{"formula": "Ir2NiCu2Al3", "sg": "Cmm2, #35", "case": "neutral H interstitial, supercell size: 32 atoms", "xc": "r2SCAN meta-GGA", "density of states within about 0.4 eV of the Fermi level [states/eV per atom]": 0.463}
{"formula": "Ta2NbRu2Cu", "sg": "P4mm, #99", "xc": "HSE12s", "density of states within about 0.2 eV of the Fermi level [states/eV per atom]": 0.457}
{"formula": "CaPtAl", "sg": "P4/nmm, #129", "xc": "r2SCAN meta-GGA", "density of states within about 0.4 eV of the Fermi level [states/eV per atom]": 0.488}
{"formula": "Hf3AlN", "sg": "Cmcm, #63", "case": "Ca replacing Hf (14-fold site), with 16.7% calcium", "xc": "mBEEF", "density of states within about 0.4 eV of the Fermi level [states/eV per atom]": 0.513}